Calculated properties

When gaseous Mn(allyl)⁺ (sextet, cation of: (allyl)manganese) is calculated with ωB97X-D3(BJ), the shortest centre–ligand Mn–C bond distance is 2.029 Å and the longest center-to-ligand Mn–C distance is 2.483 Å.

When gaseous MnMe(CO)3⁻ (doublet, anion of: tricarbonyl(methyl)manganese) is calculated with ωB97X-D3(BJ), the shortest centre–ligand Mn–C bond distance is 1.785 Å, the longest center-to-ligand Mn–C distance is 2.063 Å, the smallest angle subtended at manganese by two bonded carbon atoms is 91 deg and the largest ∠C–Mn–C is 155 deg.

When gaseous Mn(allyl)2⁻ (quintet, anion of: bis(allyl)manganese) is calculated with ωB97X-D3(BJ) (remark: a ground state's spin is unsure), the shortest centre–ligand Mn–C bond distance is 2.066 Å, the longest center-to-ligand Mn–C distance is 2.381 Å and the allyl-Mn-allyl angle is 156 degrees.